DFT results

Yb-doped wurtzite AlN with Yb on 33.3% of cation sites (stress-free, one quasi-random Al32Yb16N48 cell, uniform polarization reversal through the layered hexagonal structure) was studied in r2SCAN+rVV10, where its mean travel of the anions relative to the cations equals 1.095 Å and its effective charge of an anion over its travel equals -3.00 e. Within r2SCAN+rVV10, an antiparallel bilayer of WSi2N4 on MoSi2N4 sliding from AbBcBbA BaAcAaB to AbBcBbA CbBaBbC stacking (sites lettered from the bottom, anions in capitals, strained to a common lattice) (remark: not checked against measurements) is found to have a sliding barrier (out of AbBcBbA BaAcAaB stacking) of 40.68 meV per unit cell, a sliding barrier per area (out of AbBcBbA BaAcAaB stacking) of 5.612 meV/Å², a sliding barrier (out of AbBcBbA CbBaBbC stacking) of 0.72 meV per unit cell and a peak interlayer shear stress (out of AbBcBbA BaAcAaB stacking) of 1181 MPa. Within rev-vdW-DF2//r2SCAN+rVV10, the reaction O-H* + MoO2Cl2 → O-MoO2Cl* + HCl at a full inhibitor layer of ethanol (bound by EtOH + OH* → C2H5O* + H2O; 3.4 per nm²), less one molecule per cell, on amorphous WO3 with 4.1 OH per nm² (a model of tungsten's native oxide) (1.46 nm² cell) (remark: not checked against measurements; from a constrained structure, not a true saddle; one patch of a glass that a learned potential made) is found to have a transition-state energy (relative to the separated reactants) of 0.07 eV, an activation barrier (from the adsorbed state) of 0.63 eV and a shift of the transition-state energy by the inhibitor (inhibited less uninhibited surface, each at its best site) of 0.18 eV. The band of the rock of CH3 bonded to N (the 3rd highest in wavenumber of 3 such; 4 modes per cell) at the reacting site before the step O-Hf(C5H5)(NMe2)2* → O-HfH(C5H5)(NMe2)* + MeN=CH2 (earlier: HfCp(NMe2)3 binds at O-H and loses NMe2 as HNMe2) on low-cristobalite SiO2(101) (single-silanol coverage: 4.9 nm⁻²) (1.6 nm² cell) was studied in PBEsol (remark: such values missed their lab check in r2SCAN+rVV10), where its harmonic wavenumber (intensity-weighted mean) equals 1035 cm-1. Within optB88-vdW//PBE0-D3(BJ), the gas-phase reaction AlH(CH3)Br → AlH(CH3) + Br (remark: not checked against measurements) is found to have a reaction enthalpy at 298 K of 420.4 kJ/mol. Within ωB97M-V//ωB97X-D3(BJ), the Br⁻ + COBr dissociation channel of isolated COBr2⁻ (remark: not checked against measurements) is found to have a dissociation energy at 0 K of 0.93 eV. Within r²SCAN, Al-doped wurtzite Ga0.75Sc0.25N with Al on 8.33% of cation sites (stress-free, one quasi-random Ga32Sc12Al4N48 cell, uniform polarization reversal through the layered hexagonal structure) is found to have a spontaneous polarization (half the charge switched along c) of 120.8 μC/cm². gaseous ZrCl3(NMe2) (name: trichloro(dimethylamido)zirconium) was studied in binary-encounter-Bethe (BEB) theory on Hartree-Fock orbitals with an ωB97M-V threshold (remark: not checked against measurements; Hartree-Fock's electronic state may differ from DFT's), where its electron-impact ionization rate coefficient (Maxwellian electrons, kT = 2 eV) equals 3.5e-16 m³/s, its electron-impact ionization rate coefficient (Maxwellian electrons, kT = 3 eV) equals 3.2e-15 m³/s, its electron-impact ionization rate coefficient (Maxwellian electrons, kT = 5 eV) equals 2.3e-14 m³/s and its electron-impact ionization rate coefficient (Maxwellian electrons, kT = 10 eV) equals 1.3e-13 m³/s. Within LAK ΔSCF on r2SCAN geometries, an O atom (neighbours Ga at 1.85 Å (which has 4 O), Zn at 1.93 Å (4 O), Zn at 1.99 Å (4 O), Zn at 2.13 Å (4 O)) in amorphous In-Ga-Zn-O (In:Ga:Zn = 1:3:6) (defect-free, quenched sample 4) (remark: not checked against measurements; a learned potential made the glass) is found to have a core-level O 1s binding-energy shift (relative to its element's mean in the defect-free film) of 0.25 eV. As on Si's site next to Zn on Si's site in diamond cubic Si in Fd-3m (charge 0, spin 1/2, about Cs symmetry, nucleus: Zn with 3 Si at 2.34 to 2.42 Å and 1 As at 2.45 Å, part of the defect, 2.41 Å from the atom with the most spin) was studied in HSE06, where its quadrupole coupling eQVzz/h of ⁶⁷Zn equals -26.2 MHz, its field-gradient asymmetry η equals 0.28, its net spin on the atom (in its Voronoi cell) equals 0.125 electrons, its net s spin on the atom (in its PAW sphere) equals -0.003 electrons, its net p spin on the atom (in its PAW sphere) equals 0.061 electrons and its net d spin on the atom (in its PAW sphere) equals 0.009 electrons. the intermediate in the aqueous cleavage of the Si-O bond of Si(OSiH3)3-OH (a cluster model of SiO2) by acetic acid (3 further explicit waters, etchant at 1 mol/L, associative path; at this point: adduct) was studied in ωB97M-V/SMD//B3LYP-D4, where its Si-O Wiberg bond order (bond to the leaving group) equals 0.40, its intrinsic atomic orbital charge on the central Si equals 1.87 e and its intrinsic atomic orbital charge on the leaving O equals -0.71 e. Within LAK on r2SCAN geometries, a Zn atom (bonded to 4 O; 2.95 Å from the defect) at an O vacancy holding one H (charge +1; as H on metal; the missing O was bonded to 1 In, 1 Ga and 2 Zn; nearest metals Zn at 1.8 Å, In at 2.2 Å, Zn at 2.3 Å, Zn at 3.0 Å and Ga at 3.1 Å) in amorphous InGaZnO4 quenched at 3 K/ps (remark: such values missed their lab check; a learned potential made the glass) is found to have a quadrupole coupling C_Q of ⁶⁷Zn of -18.6 MHz. Within PBEsol on HSE06 geometries, the mean line of the regular Ga atoms inside the In0.5Ga0.5As in a stack of In0.5Ga0.5As coherently grown on (001)-oriented InP (remark: one small model of the interface; the alloy is an ordered stand-in) is found to have a standard deviation over atoms of the initial-state Ga 2p shift of 0.01 eV. Within optB88-vdW//rev-vdW-DF2, iodine transfer from adsorbed Ta(NH)I4 to the N-terminated ε-TaN(10-11) surface to form adsorbed Ta(NH)I3 (remark: the same calculation in rev-vdW-DF2 missed its lab check; a reactant or product has no intact minimum) is found to have an activation barrier from the adsorbed reactant of 0.04 eV. Within r2SCAN-D4/SMD//B3LYP-D4, the aqueous-phase scission of the Si-C linkage by F⁻ in the SiF3-CH3 cluster representing a low-κ organosilicate dielectric (2 further explicit waters, etchant at 1 mol/L, associative path) (remark: this method missed its lab check; the change with temperature is unreliable) is found to have a log10 of the Eyring rate per bond in s⁻¹ (80 °C, 1 mol/L of etchant) of -4.5. Within a collision-limit estimate on CCSD(T)//PBE0-D3(BJ), the gas-phase reaction AlMe2(vinyl) → AlMe2 + vinyl (remark: not checked against measurements) is found to have a log10 of an upper bound on the high-pressure rate constant in s⁻¹ (200 °C) of -23.8, a log10 of an upper bound on the high-pressure rate constant in s⁻¹ (300 °C) of -16.4 and a log10 of an upper bound on the high-pressure rate constant in s⁻¹ (400 °C) of -11.2. Within rev-vdW-DF2, SiH3Br adsorbed on Mo(111) (remark: this method missed its lab check on binding energies) is found to have a harmonic free energy of adsorption at 10 Pa (200 °C) of -0.94 eV, a harmonic free energy of adsorption at 10 Pa (300 °C) of -0.70 eV and a harmonic free energy of adsorption at 10 Pa (400 °C) of -0.47 eV. Within r2SCAN+rVV10, one HF molecule in a-SiOCN (11 at.% H, Si40O40N18C10H14 supercell) (at one cell's bottleneck, centred 2.55 Å from the nearest atom of the undisturbed glass, closest contact H to O 2.33 Å) (remark: not checked against measurements; the glass is a bond-switching model; for the intact gas, which may also react with the glass) is found to have a barrier to permeation (highest point of the easiest path through the glass, relative to the free gas) of -0.37 eV, a barrier to diffusion (highest point of the easiest path through the glass, relative to the lowest site) of 0.38 eV and a zero-point correction to the barrier to permeation of 0.03 eV. TiO2 in the rutile structure with Ti partially replaced by Al and Ta (1 and 1, respectively, in 8 formula units) (lowest arrangement found, (101) film clamped to the lattice of MoO2, space group P1, the ideal rutile cell's axes, single domain at 0 K and fixed strain) was studied in LDA (remark: the same calculation in r2SCAN+rVV10 missed its lab check; for one orientation of the dopants; r2SCAN+rVV10 missed a lab check of how strain shifts anatase's soft mode; undoped rutile TiO2 comes out much too soft), where its polarization induced by 1 MV/cm (normal to the film, in the softer sense) equals 8.34 μC/cm² and its energy density stored at 1 MV/cm (normal to the film, in the softer sense) equals 4.10 J/cm³. a substrate-free Hf0.5Zr0.5O2 film with a thickness of 6 cation layers, cut parallel to the (001) plane of the polar Pca21 crystal (polar axis c, Hf and Zr in alternate planes, with 2 H2O taken up on each face per 26 Å² cell, faces named by its polarization as cut) was studied in r2SCAN on r2SCAN+rVV10 geometries (remark: not checked against measurements; the film left that phase as it relaxed, and what it became depends on the search; sensitive to the arrangement of H), where its vacuum level at the polarization's positive face minus that at its negative face equals 0.00 eV. The ISF lying in the (111) plane of zinc sulfide in F-43m was studied in r²SCAN, where its expansion normal to the fault equals 0.019 Å and its step in an electron's potential energy across the fault (going towards the cation face) equals 0.022 eV. The reaction SiHMe3 → SiMe3* + H* (dissociative adsorption) on bare W(110) (1.13 nm² cell) was studied in RPBE//r2SCAN+rVV10 (remark: not checked against measurements), where its reaction energy (from the separated reactants to the product) equals -0.69 eV. the reaction CH2CH* → CH2* + CH* on Ni-terminated δ-Ni2Si(100) (axes b < a < c) was studied in harmonic transition-state theory on r2SCAN+rVV10//rev-vdW-DF2 (remark: the same calculation in rev-vdW-DF2 missed its lab check on barriers), where its log10 of the forward rate constant in s⁻¹ (200 °C) equals 0.3, its log10 of the forward rate constant in s⁻¹ (300 °C) equals 2.5, its log10 of the forward rate constant in s⁻¹ (400 °C) equals 4.1 and its log10 of the backward rate constant in s⁻¹ (300 °C, per site at unit coverages) equals 8.6. Within r²SCAN, an O atom (neighbours Ga at 1.89 Å (which has 4 O), Zn at 1.97 Å (3 O), In at 2.24 Å (6 O), In at 2.50 Å (6 O); 3.17 Å from the defect) at an O vacancy (charge +1; the missing O was bonded to 2 In, 1 Ga and 1 Zn; nearest metals Zn at 1.9 Å, In at 2.2 Å, Ga at 2.4 Å, In at 2.6 Å and Zn at 3.1 Å) in amorphous In-Ga-Zn oxide (In:Ga:Zn = 2:1:2) (remark: not checked against measurements; a learned potential made the glass; it may ionize in a larger cell; this form is never the stable one in HSE06) is found to have an isotropic ¹⁷O hyperfine coupling of -63.1 MHz, a principal ¹⁷O hyperfine value (smallest in size) of -57.9 MHz, a principal ¹⁷O hyperfine value (middle in size) of -58.2 MHz and a principal ¹⁷O hyperfine value (largest in size) of -73.2 MHz. the cleavage of surface-bound SiH into adsorbed H and Si atoms on the Co/Si-terminated (100) facet of CoSi was studied in harmonic transition-state theory on RPBE//rev-vdW-DF2, where its log10 of the forward rate constant in s⁻¹ (200 °C) equals 12.9, its log10 of the forward rate constant in s⁻¹ (300 °C) equals 12.9, its log10 of the forward rate constant in s⁻¹ (400 °C) equals 12.9 and its log10 of the backward rate constant in s⁻¹ (300 °C, per site at unit coverages) equals 12.8. a N adatom on Ni(111) was studied in transition-state theory on r2SCAN+rVV10 with RPBE's prefactor (remark: this method missed its lab check on barriers), where its rate per path of hopping in the easiest direction (25 °C) equals 5700 s⁻¹, its rate per path of hopping in the easiest direction (100 °C) equals 420000 s⁻¹, its rate per path of hopping in the easiest direction (250 °C) equals 5.8e+07 s⁻¹ and its rate per path of hopping in the easiest direction (400 °C) equals 8.9e+08 s⁻¹. the gas-phase electron-impact dissociative ionization AsO2H + e⁻ → As(O)H⁺ (rearranged) + O + 2e⁻ was studied in CCSD(T)//ωB97X-D3(BJ) (remark: not checked against measurements), where its thermochemical threshold energy at 0 K equals 11.95 eV. Within ωB97M-V//ωB97X-D3(BJ), the vapor-phase ligand metathesis of MoF6 with SiH2Cl2 giving MoHF5 and SiHCl2F (remark: not checked against measurements) is found to have a reaction enthalpy at 298 K of -33.4 kJ/mol, a Gibbs energy of reaction at 100 °C and 1 bar of -43.4 kJ/mol, a Gibbs energy of reaction at 200 °C and 1 bar of -46.1 kJ/mol, a Gibbs energy of reaction at 300 °C and 1 bar of -48.7 kJ/mol and a Gibbs energy of reaction at 400 °C and 1 bar of -51.2 kJ/mol. Within PBEsol on rescaled r2SCAN geometries, an unsupported nanowire of diameter 0.82 nm with its axis along [110], made of tungsten disilicide in I4/mmm (18 atoms per repeat, as W6Si12, 300 K, current along the wire) (remark: not checked against measurements; partly reconstructed from the ideal cut) is found to have a ballistic conductance (Fermi level shifted by -0.2 eV) of 4.00 G₀, a ballistic conductance (Fermi level shifted by -0.1 eV) of 4.09 G₀, a ballistic conductance (Fermi level shifted by +0.1 eV) of 4.22 G₀ and a ballistic conductance (Fermi level shifted by +0.2 eV) of 4.71 G₀. B4 GaN with 2.08% cation deficiency and 2.08% nitrogen deficiency in the form of charge-compensating vacancies (stress-free, Ga47N47 cell) was studied in HSE06, where its lattice constant a equals 3.193 Å and its lattice constant c equals 5.192 Å. Cu_Ru substitutional defect in amorphous Ru46W28N26 (mean over sites) was studied in PBEsol on r2SCAN geometries (remark: not checked against measurements; a learned potential made the glass; only 2 sites gave a value; sites were chosen for an easy hop of the host's atom), where its binding energy to a neighbouring Ru vacancy (positive if they attract) equals 0.25 eV. Within PBEsol on r2SCAN geometries, scandium replacing aluminum at the fault corresponding to the peak of the [001](110) GSFE curve of ruthenium aluminide in Pm-3m (remark: not checked against measurements; the straight path's top, though a path that relaxes sideways is lower) is found to have a segregation energy (on the site nearest the fault plane, negative if bound) of 0.030 eV and a segregation energy (on the lowest site near the fault, negative if bound) of -0.100 eV.